Relaxed structures from a DFT study of Cd on In's site next to Se on P's site in InP (F-43m)

They can include metastable forms and reference structures, such as a clean host or a free molecule. Learned potentials proposed many of the starting structures, and made any amorphous part.

A periodic cell (CdIn127P127Se), relaxed in HSE06:
256
Lattice="-11.8044 11.8044 11.8044 11.8044 -11.8044 11.8044 11.8044 11.8044 -11.8044" pbc="T T T"
In 8.769 11.729 -8.769
P 7.38 7.377 -7.38
P 13.282 7.365 -7.366
P 10.346 10.314 -7.374
P 7.358 13.293 -7.358
In 5.903 5.902 -5.903
In 8.854 8.845 -5.897
In 5.886 11.8 -5.886
P 7.381 4.428 -4.429
P 13.28 4.421 -4.422
P 4.428 7.38 -4.428
P 10.332 7.374 -4.424
P 7.379 10.328 -4.427
P 4.42 13.283 -4.42
In 5.903 2.953 -2.955
In 2.955 5.899 -2.955
In 8.854 5.901 -2.95
In 14.754 5.902 -2.952
In 5.902 8.852 -2.95
In 11.805 8.853 -2.951
In 11.802 2.948 -2.949
In 2.946 11.804 -2.946
In 8.85 11.802 -2.946
In 5.899 14.757 -2.946
In 2.945 17.715 -2.945
P 1.492 1.499 -1.492
P 7.375 1.475 -1.476
P 13.279 1.473 -1.475
P 4.439 4.438 -1.477
P 10.328 4.426 -1.475
P 16.231 4.425 -1.476
P 1.478 7.376 -1.478
P 7.383 7.383 -1.476
P 13.28 7.377 -1.475
P 4.427 10.329 -1.476
P 10.331 10.329 -1.475
P 1.474 13.282 -1.474
P 7.377 13.28 -1.474
P 4.425 16.234 -1.476
P 1.475 19.193 -1.475
In 11.802 0 0
In 17.698 0.002 0.002
In 2.963 2.937 -0.028
In 8.85 2.949 -0.002
In 14.75 2.954 -0.003
In -0.002 5.91 0.002
In 5.91 5.906 -0.002
In 11.802 5.903 0
In 2.951 8.853 -0.001
In 8.856 8.855 0.002
In 0 11.807 0
In 5.901 11.804 0.002
In 2.951 14.759 0.001
In 0.004 17.712 -0.004
P 1.492 -1.492 1.499
P 7.375 -1.476 1.475
P 13.279 -1.475 1.473
Se -1.497 1.497 1.497
P 4.427 1.475 1.475
P 10.327 1.474 1.474
P 16.224 1.475 1.475
P 1.49 4.431 1.458
P 7.378 4.426 1.475
P 13.279 4.427 1.476
P -1.475 7.385 1.475
P 4.43 7.38 1.472
P 10.329 7.378 1.477
P 1.475 10.329 1.473
P 7.379 10.33 1.476
P -1.474 13.282 1.474
P 4.426 13.281 1.475
P 1.476 16.234 1.475
P -1.475 19.181 1.475
In 11.802 -2.949 2.948
In 2.963 -0.028 2.937
In 8.85 -0.001 2.949
In 5.902 2.947 2.947
In 11.802 2.948 2.948
In -2.948 11.807 2.948
In 2.949 11.806 2.948
In 0.001 14.758 2.949
In -2.947 17.707 2.947
In 0.028 20.645 2.937
In 5.903 -2.955 2.953
In 14.75 -0.003 2.954
In 0.075 3.035 3.035
In 17.688 2.951 2.951
In -2.951 5.92 2.951
In 2.959 5.907 2.95
In 8.853 5.901 2.95
In 14.75 5.905 2.953
In 0.003 8.859 2.954
In 5.903 8.854 2.951
In 11.803 8.853 2.954
In 8.855 11.803 2.954
In 5.904 14.755 2.951
In 2.955 17.706 2.953
P 7.381 -4.429 4.428
P 13.28 -4.422 4.421
P 4.439 -1.477 4.438
P 10.328 -1.475 4.426
P 16.231 -1.476 4.425
P 1.49 1.459 4.431
P 7.378 1.475 4.426
P 13.279 1.476 4.427
P -1.489 4.446 4.446
P 4.427 4.425 4.425
P 10.329 4.422 4.422
P 16.227 4.43 4.43
P -4.43 7.382 4.43
P 1.476 7.378 4.426
P 7.376 7.375 4.423
P 13.28 7.379 4.429
P -1.476 10.33 4.427
P 4.422 10.328 4.421
P 10.329 10.328 4.429
P -4.423 13.28 4.422
P 1.474 13.28 4.426
P 7.378 13.28 4.426
P -1.476 16.23 4.426
P 4.429 16.228 4.428
In 5.903 -5.903 5.902
In 2.955 -2.955 5.899
In 8.854 -2.95 5.901
In 14.754 -2.952 5.902
In -0.002 0.002 5.91
In 5.91 -0.002 5.906
In 11.802 0 5.903
In -2.951 2.951 5.92
In 2.959 2.95 5.907
In 8.853 2.95 5.901
In 14.75 2.953 5.905
In -5.906 5.906 5.906
In 0.004 5.918 5.918
In 5.902 5.901 5.901
In 11.803 5.897 5.897
In 8.852 8.849 5.901
In -2.953 8.858 5.905
In 2.952 8.854 5.902
In -5.897 11.806 5.897
In 0 11.806 5.903
In 5.898 11.803 5.894
In -2.95 14.755 5.901
In 2.95 14.755 5.901
In 0.002 17.698 5.906
P 7.38 -7.38 7.377
P 13.282 -7.366 7.365
P 4.428 -4.428 7.38
P 10.332 -4.424 7.374
P 1.478 -1.478 7.376
P 7.383 -1.476 7.383
P 13.28 -1.475 7.377
P -1.475 1.475 7.385
P 4.43 1.472 7.38
P 10.33 1.477 7.378
P -4.43 4.43 7.382
P 1.476 4.426 7.378
P 7.376 4.423 7.375
P 13.28 4.429 7.379
P -7.38 7.38 7.38
P -1.479 7.385 7.385
P 4.425 7.376 7.376
P 10.327 7.367 7.367
P -4.429 10.329 7.379
P 1.475 10.329 7.377
P 7.366 10.327 7.365
P -7.367 13.282 7.367
P -1.477 13.279 7.378
P 4.424 13.277 7.374
In 8.854 -5.897 8.845
In 8.852 5.901 8.849
In 5.905 8.849 8.849
In 8.867 11.776 8.841
In 5.897 14.754 8.845
In 5.902 -2.95 8.852
In 11.805 -2.951 8.853
In 2.951 -0.001 8.853
In 8.856 0.002 8.855
In 0.003 2.954 8.859
In 5.903 2.951 8.854
In 11.803 2.954 8.853
In -2.953 5.905 8.858
In 2.952 5.902 8.854
In -5.911 8.859 8.859
In 0.001 8.858 8.858
In 11.78 8.854 8.854
In -8.854 11.829 8.854
In -2.954 11.805 8.853
In 2.951 11.803 8.853
P 10.346 -7.374 10.314
P 7.379 -4.427 10.328
P 4.427 -1.476 10.329
P 10.331 -1.475 10.329
P 1.475 1.473 10.329
P 7.379 1.476 10.33
P -1.476 4.427 10.33
P 4.422 4.421 10.328
P 10.329 4.429 10.328
P -4.429 7.379 10.329
P 1.475 7.377 10.329
P 7.366 7.365 10.327
P -7.388 10.33 10.33
P -1.478 10.33 10.33
P 4.429 10.327 10.327
P 10.305 10.312 10.312
P 7.374 13.263 10.314
In 8.769 -8.769 11.729
Cd -11.696 11.695 11.695
In 5.886 -5.886 11.8
In 2.946 -2.946 11.804
In 8.851 -2.946 11.802
In 0 0 11.807
In 5.901 0.002 11.804
In -2.948 2.948 11.807
In 2.949 2.948 11.806
In 8.855 2.954 11.803
In -5.897 5.897 11.806
In 0 5.903 11.806
In 5.898 5.894 11.803
In 8.867 8.841 11.776
In -8.854 8.854 11.829
In -2.954 8.853 11.805
In 2.951 8.853 11.803
In -5.908 11.8 11.8
P 7.358 -7.358 13.293
P 4.42 -4.42 13.283
P 1.474 -1.474 13.282
P 7.377 -1.474 13.28
P -1.474 1.474 13.282
P 4.426 1.475 13.281
P -4.423 4.423 13.28
P 1.475 4.426 13.28
P 7.378 4.426 13.28
P -7.367 7.367 13.282
P -1.477 7.378 13.279
P 4.424 7.375 13.277
P 7.374 10.314 13.263
In 5.899 -2.946 14.757
In 2.951 0.001 14.759
In 0.001 2.949 14.758
In 5.904 2.951 14.755
In -2.95 5.901 14.755
In 2.95 5.901 14.755
In 5.897 8.845 14.754
P 4.425 -1.476 16.234
P 1.476 1.475 16.234
P -1.476 4.426 16.23
P 4.429 4.428 16.228
In 2.945 -2.945 17.715
In 0.004 -0.004 17.712
In -2.947 2.947 17.707
In 2.955 2.953 17.706
In 0.002 5.906 17.698
P 1.475 -1.475 19.192
P -1.475 1.475 19.181
In 0.028 2.937 20.645

A periodic cell (CdIn127P127Se), relaxed in DD-r2SCAN (10.3% exact exchange):
256
Lattice="-11.784 11.784 11.784 11.784 -11.784 11.784 11.784 11.784 -11.784" pbc="T T T"
In 8.754 11.709 -8.755
P 7.366 7.365 -7.367
P 13.258 7.352 -7.354
P 10.328 10.296 -7.361
P 7.346 13.27 -7.346
In 5.893 5.892 -5.893
In 8.839 8.83 -5.887
In 5.876 11.78 -5.876
P 7.368 4.421 -4.421
P 13.257 4.413 -4.414
P 4.42 7.367 -4.421
P 10.314 7.362 -4.417
P 7.366 10.31 -4.419
P 4.412 13.26 -4.412
In 5.892 2.947 -2.95
In 11.782 2.943 -2.944
In 2.949 5.888 -2.95
In 8.838 5.891 -2.945
In 14.729 5.892 -2.947
In 5.892 8.837 -2.945
In 11.785 8.838 -2.946
In 2.941 11.783 -2.941
In 8.835 11.781 -2.941
In 5.889 14.732 -2.941
In 2.939 17.685 -2.94
P 1.488 1.496 -1.488
P 7.362 1.473 -1.474
P 13.256 1.47 -1.473
P 4.431 4.43 -1.474
P 10.31 4.418 -1.472
P 16.203 4.418 -1.474
P 1.475 7.363 -1.475
P 7.37 7.37 -1.473
P 13.257 7.364 -1.473
P 4.419 10.311 -1.473
P 10.313 10.311 -1.473
P 1.471 13.259 -1.472
P 7.364 13.257 -1.472
P 4.417 16.206 -1.473
P 1.472 19.16 -1.472
In 11.781 0 0
In 17.667 0.001 0.002
In 2.958 2.932 -0.027
In 8.835 2.944 -0.001
In 14.724 2.949 -0.002
In -0.002 5.9 0.002
In 5.9 5.896 -0.002
In 11.782 5.893 0
In 2.946 8.838 -0.001
In 8.841 8.84 0.002
In 0 11.786 0
In 5.891 11.784 0.002
In 2.945 14.733 0.001
In 0.003 17.682 -0.004
P 1.488 -1.489 1.497
P 7.362 -1.474 1.473
P 13.256 -1.473 1.471
Se -1.493 1.492 1.493
P 4.419 1.473 1.473
P 10.309 1.471 1.472
P 16.195 1.472 1.472
P 1.487 4.422 1.456
P 7.365 4.419 1.473
P 13.255 4.42 1.473
P -1.473 7.372 1.472
P 4.422 7.367 1.47
P 10.311 7.365 1.474
P 1.472 10.311 1.471
P 7.366 10.312 1.474
P -1.472 13.259 1.472
P 4.418 13.258 1.472
P 1.473 16.206 1.473
P -1.473 19.148 1.473
In 5.892 -2.95 2.948
In 11.782 -2.944 2.943
In 2.958 -0.028 2.932
In 8.835 -0.002 2.944
In 14.724 -0.003 2.949
In 5.891 2.942 2.942
In 11.781 2.943 2.943
In 17.658 2.945 2.946
In -2.946 5.91 2.946
In 2.953 5.897 2.945
In 8.838 5.89 2.945
In 14.724 5.895 2.948
In 0.002 8.843 2.949
In 5.893 8.839 2.946
In 11.783 8.838 2.949
In -2.944 11.786 2.943
In 2.943 11.786 2.943
In 8.839 11.782 2.949
In 0.001 14.733 2.944
In 5.893 14.729 2.946
In -2.943 17.676 2.942
In 2.949 17.675 2.948
In 0.027 20.61 2.932
In 0.075 3.029 3.029
P 7.368 -4.421 4.421
P 13.257 -4.414 4.413
P 4.431 -1.475 4.43
P 10.31 -1.472 4.418
P 16.203 -1.474 4.418
P 1.487 1.455 4.423
P 7.365 1.473 4.419
P 13.255 1.473 4.42
P -1.487 4.438 4.438
P 4.419 4.417 4.417
P 10.311 4.415 4.415
P 16.199 4.422 4.422
P -4.422 7.369 4.422
P 1.473 7.365 4.418
P 7.363 7.363 4.416
P 13.257 7.367 4.422
P -1.474 10.312 4.42
P 4.413 10.31 4.413
P 10.311 10.31 4.422
P -4.415 13.257 4.415
P 1.472 13.257 4.418
P 7.365 13.257 4.418
P -1.473 16.202 4.419
P 4.421 16.2 4.421
In 5.893 -5.893 5.892
In 2.949 -2.95 5.889
In 8.838 -2.945 5.891
In 14.729 -2.947 5.892
In -0.002 0.001 5.9
In 5.9 -0.002 5.896
In 11.782 0 5.893
In -2.946 2.945 5.91
In 2.953 2.945 5.897
In 8.838 2.945 5.891
In 14.724 2.948 5.895
In -5.896 5.896 5.896
In 0.004 5.907 5.908
In 5.892 5.891 5.891
In 11.782 5.887 5.888
In -2.948 8.843 5.895
In 2.947 8.839 5.892
In 8.836 8.834 5.892
In -5.888 11.785 5.888
In 0 11.786 5.893
In 5.887 11.782 5.884
In -2.946 14.73 5.891
In 2.945 14.73 5.891
In 0.001 17.668 5.896
P 7.366 -7.367 7.365
P 13.258 -7.354 7.352
P 4.42 -4.421 7.367
P 10.314 -4.417 7.362
P 1.475 -1.475 7.363
P 7.37 -1.474 7.37
P 13.257 -1.473 7.365
P -1.473 1.472 7.372
P 4.422 1.47 7.367
P 10.311 1.474 7.366
P -4.422 4.422 7.369
P 1.473 4.418 7.365
P 7.363 4.416 7.363
P 13.257 4.422 7.367
P -7.367 7.367 7.367
P -1.477 7.371 7.372
P 4.417 7.363 7.363
P 10.309 7.354 7.354
P -4.422 10.311 7.367
P 1.472 10.311 7.365
P 7.353 10.309 7.352
P -7.355 13.259 7.354
P -1.475 13.256 7.366
P 4.416 13.254 7.362
In 8.839 -5.887 8.83
In 5.892 -2.945 8.837
In 11.785 -2.946 8.838
In 2.946 -0.001 8.838
In 8.841 0.002 8.84
In 0.002 2.949 8.843
In 5.893 2.946 8.839
In 11.783 2.949 8.838
In -2.948 5.895 8.843
In 2.947 5.892 8.839
In 8.836 5.891 8.834
In -5.901 8.844 8.844
In 0 8.843 8.843
In 5.895 8.834 8.834
In 11.759 8.84 8.84
In -8.84 11.808 8.84
In -2.95 11.785 8.838
In 2.946 11.783 8.838
In 8.852 11.756 8.826
In 5.887 14.729 8.83
P 10.328 -7.362 10.297
P 7.366 -4.419 10.31
P 4.419 -1.473 10.311
P 10.313 -1.473 10.311
P 1.472 1.47 10.312
P 7.366 1.473 10.312
P -1.474 4.419 10.312
P 4.413 4.413 10.311
P 10.311 4.422 10.311
P -4.422 7.367 10.311
P 1.472 7.364 10.311
P 7.353 7.352 10.31
P -7.376 10.312 10.312
P -1.476 10.312 10.312
P 4.42 10.309 10.309
P 10.287 10.295 10.296
P 7.361 13.239 10.297
In 8.754 -8.755 11.709
Cd -11.674 11.674 11.674
In 5.876 -5.877 11.78
In 2.941 -2.941 11.784
In 8.835 -2.941 11.782
In 0 0 11.786
In 5.891 0.002 11.784
In -2.944 2.943 11.786
In 2.943 2.943 11.786
In 8.839 2.949 11.783
In -5.888 5.887 11.785
In 0 5.892 11.786
In 5.887 5.884 11.782
In -8.84 8.84 11.808
In -2.95 8.838 11.785
In 2.946 8.838 11.783
In 8.852 8.826 11.757
In -5.899 11.78 11.78
P 7.361 10.296 13.24
P 7.346 -7.346 13.27
P 4.412 -4.413 13.26
P 1.471 -1.472 13.26
P 7.364 -1.472 13.257
P -1.472 1.471 13.259
P 4.418 1.472 13.258
P -4.415 4.415 13.257
P 1.472 4.418 13.258
P 7.365 4.418 13.257
P -7.355 7.354 13.259
P -1.475 7.365 13.256
P 4.416 7.362 13.254
In 5.889 -2.941 14.732
In 2.945 0.001 14.733
In 0.001 2.944 14.733
In 5.893 2.946 14.729
In -2.946 5.89 14.73
In 2.945 5.891 14.73
In 5.887 8.83 14.729
P 4.417 -1.473 16.206
P 1.473 1.473 16.206
P -1.473 4.419 16.202
P 4.421 4.421 16.2
In 2.939 -2.94 17.685
In 0.003 -0.004 17.682
In -2.943 2.942 17.676
In 2.949 2.947 17.676
In 0.001 5.896 17.668
P -1.473 1.473 19.148
P 1.472 -1.472 19.16
In 0.027 2.932 20.61

A periodic cell (CdIn127P127Se), relaxed in r2SCAN:
256
Lattice="-11.8135 11.8135 11.8135 11.8135 -11.8135 11.8135 11.8135 11.8135 -11.8135" pbc="T T T"
In 8.776 11.738 -8.777
P 7.385 7.383 -7.385
P 13.291 7.371 -7.372
P 10.354 10.322 -7.38
P 7.364 13.304 -7.364
In 5.907 5.907 -5.908
In 8.861 8.852 -5.902
In 5.891 11.809 -5.891
P 7.386 4.432 -4.432
P 13.29 4.424 -4.425
P 4.431 7.385 -4.432
P 10.34 7.38 -4.428
P 7.384 10.336 -4.43
P 4.423 13.293 -4.423
In 11.811 2.95 -2.951
In 2.957 5.903 -2.957
In 8.86 5.906 -2.952
In 14.766 5.906 -2.954
In 5.906 8.859 -2.952
In 11.814 8.86 -2.954
In 2.948 11.813 -2.948
In 8.857 11.811 -2.948
In 5.903 14.769 -2.948
In 2.947 17.729 -2.947
P 1.49 1.498 -1.49
P 7.38 1.476 -1.477
P 13.289 1.474 -1.476
P 4.442 4.441 -1.478
P 10.336 4.429 -1.476
P 16.243 4.429 -1.477
P 1.478 7.381 -1.479
P 7.389 7.388 -1.477
P 13.29 7.383 -1.476
P 4.43 10.337 -1.477
P 10.339 10.337 -1.476
P 1.475 13.293 -1.475
P 7.382 13.29 -1.475
P 4.428 16.246 -1.477
P 1.475 19.208 -1.476
In 11.811 0 0
In 17.712 0.002 0.002
In 2.965 2.939 -0.028
In 8.857 2.951 -0.001
In 14.761 2.956 -0.002
In -0.002 5.915 0.002
In 5.915 5.911 -0.002
In 11.811 5.907 0
In 2.953 8.86 -0.001
In 8.863 8.862 0.002
In 0 11.816 0
In 5.906 11.813 0.002
In 2.953 14.77 0.001
In 0.004 17.726 -0.004
P 1.49 -1.491 1.499
P 7.38 -1.477 1.477
P 13.289 -1.477 1.474
Se -1.494 1.493 1.494
P 4.43 1.476 1.476
P 10.334 1.475 1.475
P 16.236 1.476 1.476
P 1.491 4.434 1.459
P 7.384 4.43 1.477
P 13.288 4.431 1.477
P -1.476 7.391 1.476
P 4.433 7.385 1.474
P 10.337 7.384 1.478
P 1.476 10.337 1.474
P 7.384 10.338 1.477
P -1.476 13.292 1.475
P 4.429 13.291 1.476
P 1.477 16.246 1.477
P -1.477 19.196 1.476
In 2.965 -0.028 2.939
In 5.906 2.949 2.95
In -2.95 17.72 2.95
In 0.028 20.662 2.939
In 5.907 -2.957 2.955
In 11.811 -2.951 2.951
In 8.857 -0.002 2.952
In 14.761 -0.003 2.956
In 0.075 3.037 3.037
In 11.811 2.95 2.951
In 17.702 2.953 2.953
In -2.953 5.925 2.953
In 2.961 5.911 2.952
In 8.86 5.905 2.953
In 14.761 5.91 2.955
In 0.002 8.865 2.956
In 5.907 8.861 2.953
In 11.812 8.86 2.957
In -2.951 11.816 2.951
In 2.951 11.815 2.951
In 8.861 11.812 2.957
In 0.001 14.77 2.952
In 5.908 14.766 2.953
In 2.957 17.72 2.955
P 7.386 -4.432 4.432
P 13.29 -4.425 4.424
P 4.442 -1.478 4.441
P 10.336 -1.476 4.429
P 16.243 -1.478 4.429
P 1.491 1.459 4.434
P 7.384 1.477 4.43
P 13.288 1.477 4.431
P -1.491 4.449 4.449
P 4.43 4.428 4.428
P 10.337 4.426 4.426
P 16.239 4.433 4.433
P -4.434 7.387 4.433
P 1.477 7.383 4.429
P 7.381 7.381 4.427
P 13.29 7.385 4.433
P -1.477 10.338 4.431
P 4.425 10.336 4.424
P 10.337 10.336 4.433
P -4.426 13.29 4.426
P 1.475 13.291 4.429
P 7.383 13.29 4.429
P -1.477 16.243 4.43
P 4.432 16.24 4.432
In 5.907 -5.908 5.907
In 2.957 -2.957 5.903
In 8.86 -2.953 5.906
In 14.766 -2.955 5.907
In -0.002 0.002 5.915
In 5.915 -0.002 5.911
In 11.811 0 5.908
In -2.953 2.953 5.925
In 2.961 2.952 5.912
In 8.86 2.952 5.905
In 14.761 2.955 5.91
In -5.911 5.911 5.911
In 0.004 5.922 5.922
In 5.906 5.905 5.906
In 11.812 5.902 5.902
In -2.956 8.865 5.91
In 2.954 8.861 5.907
In 8.858 8.856 5.906
In -5.903 11.815 5.902
In 0 11.815 5.908
In 5.902 11.812 5.899
In -2.953 14.767 5.905
In 2.952 14.766 5.906
In 0.001 17.712 5.911
P 7.385 -7.386 7.383
P 13.291 -7.373 7.371
P 4.431 -4.432 7.385
P 10.34 -4.428 7.38
P 1.478 -1.479 7.382
P 7.389 -1.477 7.389
P 13.29 -1.477 7.383
P -1.476 1.476 7.391
P 4.433 1.473 7.386
P 10.337 1.478 7.384
P -4.434 4.433 7.387
P 1.477 4.429 7.383
P 7.381 4.427 7.381
P 13.29 4.433 7.385
P -7.386 7.385 7.386
P -1.48 7.39 7.39
P 4.428 7.382 7.382
P 10.335 7.373 7.373
P -4.433 10.337 7.385
P 1.476 10.337 7.383
P 7.372 10.335 7.371
P -7.373 13.292 7.373
P -1.478 13.289 7.384
P 4.428 13.287 7.38
In 8.874 11.785 8.849
In 8.861 -5.902 8.853
In 5.906 -2.953 8.859
In 11.814 -2.954 8.86
In 2.953 -0.001 8.86
In 8.863 0.002 8.862
In 0.002 2.956 8.866
In 5.907 2.953 8.861
In 11.812 2.957 8.86
In -2.956 5.91 8.865
In 2.954 5.906 8.861
In 8.858 5.906 8.856
In -5.916 8.866 8.866
In 0 8.865 8.865
In 5.91 8.856 8.857
In 11.788 8.862 8.862
In -8.863 11.838 8.862
In -2.957 11.814 8.86
In 2.953 11.812 8.86
In -5.907 14.768 8.856
In 5.902 14.766 8.853
P 10.354 -7.38 10.322
P 7.384 -4.431 10.336
P 4.43 -1.477 10.337
P 10.339 -1.476 10.337
P 1.476 1.474 10.337
P 7.384 1.477 10.338
P -1.477 4.431 10.338
P 4.425 4.424 10.337
P 10.337 4.433 10.336
P -4.433 7.385 10.337
P 1.476 7.383 10.337
P 7.372 7.371 10.335
P -7.395 10.338 10.338
P -1.48 10.338 10.338
P 4.432 10.335 10.335
P 10.315 10.323 10.323
P 7.379 13.272 10.322
In 8.776 -8.777 11.738
Cd -11.702 11.702 11.702
In 5.891 -5.891 11.81
In 2.948 -2.949 11.813
In 8.857 -2.948 11.811
In 0 0 11.816
In 5.906 0.002 11.813
In -2.951 2.95 11.816
In 2.951 2.95 11.816
In 8.861 2.956 11.812
In -5.903 5.902 11.815
In 0 5.907 11.816
In 5.902 5.898 11.812
In 8.874 8.848 11.786
In -8.863 8.862 11.838
In -2.957 8.86 11.815
In 2.953 8.86 11.812
In -5.913 11.809 11.81
P 7.364 -7.364 13.304
P 4.423 -4.424 13.293
P 1.475 -1.476 13.293
P 7.382 -1.476 13.291
P -1.476 1.475 13.292
P 4.429 1.476 13.292
P -4.426 4.426 13.29
P 1.475 4.429 13.291
P 7.383 4.429 13.29
P -7.373 7.373 13.292
P -1.478 7.384 13.29
P 4.428 7.38 13.287
P 7.379 10.322 13.273
In 5.903 -2.948 14.769
In 2.953 0.001 14.77
In 0.001 2.951 14.77
In 5.908 2.953 14.766
In -2.953 5.905 14.767
In 2.952 5.906 14.767
In 5.902 8.852 14.766
P 4.428 -1.477 16.247
P 1.477 1.476 16.247
P -1.477 4.43 16.243
P 4.432 4.432 16.241
In 2.947 -2.947 17.729
In 0.004 -0.004 17.727
In -2.95 2.949 17.721
In 2.957 2.955 17.72
In 0.001 5.911 17.712
P 1.475 -1.476 19.208
P -1.477 1.476 19.197
In 0.028 2.939 20.662
